Calculations on Pt2O2F3 (C2/c) with r2SCAN meta-GGA yield an O-site Vzz of -20.2 ×10²¹ V/m², an asymmetry parameter η of the O EFG tensor of 0.09, an O NQCC (absolute value) of 12.5 MHz and a position of the highest-frequency peak in the oxygen NQR spectrum of 3.75 MHz.
Calculations on Ni3 Ru1 Ti8 (#123) with r2SCAN meta-GGA yield a λ_dip (reflectance) of 420 nm and a reflectivity at the dip of 50 %.
Calculations on H4 Hg1 P2 (#9) with r2SCAN meta-GGA yield an average Bader charge of Hg of 0.01 e, an average Bader charge of P of 1.00 e and an average Bader charge of H of -0.50 e.
With r2SCAN meta-GGA, we obtain for Pd4 Si4 Sr1 (#137) a volume-specific absorption cross-section σ_abs/V of a small sphere in H₂O (400–700 nm) of 17 μm²/μm³ and a volume-specific absorption cross-section σ_abs/V of a small sphere in H₂O (700–1350 nm) of 5.4 μm²/μm³.
With r2SCAN meta-GGA, we obtain for La7Ru3 (Pnma) an elastic modulus c11 of 70.6 GPa, an elastic modulus c12 of 23.6 GPa, an elastic modulus c13 of 33.9 GPa, an elastic modulus c22 of 58.1 GPa, an elastic modulus c23 of 28.2 GPa and an elastic modulus c33 of 62.3 GPa.
Calculations on Au1 Fe1 Te4 (#12) with HSE06 hybrid DFT yield a calculated band gap Eg of 0.00 eV.
Calculations on F6 Mn1 Tl2 Zn1 (#225) with r2SCAN+U yield a mean local plus induced spin moment per Mn atom of 5 μ_B.
With r2SCAN meta-GGA, we obtain for Ho2 Li3 Pm1 S6 (#12) a NN Li–S separation of 2.66 angstrom, a NN Ho–S separation of 2.72 angstrom and a NN Pm–S separation of 2.80 angstrom.
With r2SCAN meta-GGA, we obtain for Ag1 Au1 O4 Pd2 (#10) a R at λ = 450 nm of 31 %, a R at λ = 550 nm of 38 %, a R at λ = 633 nm of 45 % and a R at λ = 650 nm of 45 %.
With r2SCAN+U, we obtain for Ba3 Fe2 O9 W1 (#164) a Ba 5p orbital occupancy per atom of 5.9, a DOS-weighted average of E − E_VBM over occupied Ba 5p states of -10.23 eV, a Fe 3d orbital occupancy per atom of 5.7, a DOS-weighted average of E − E_VBM over occupied Fe 3d states of -5.14 eV, a W 5d orbital occupancy per atom of 3.1 and a DOS-weighted average of E − E_VBM over occupied W 5d states of -4.10 eV.
With r2SCAN meta-GGA, we obtain for Co1 Rh1 Si1 Ti1 (#216) a color coordinate L* of 76, an a* of -3, a CIELAB b* of -3 and a CIELAB chroma C* of 4.
With r2SCAN shifted to the HSE06 gap + SOC, we obtain for Bi3 In1 Se6 (#11) a refractive index in the long-wavelength limit of 3.75, an electronic part of the relative permittivity (εel) of 14.0, a n(589 nm) of 4.60, a long-wavelength Δn of 0.300, an optical birefringence at 589 nm of 0.396 and a direct absorption onset at α = 1 μm⁻¹ of 1.11 eV.